Calculated properties

crystal & space group & functional & formation energy [eV per atom] \\
\hline
ordered TaSi1.5Ge0.5 & Amm2 & PET-OMAD-S (machine-learned potential) & -0.42 \\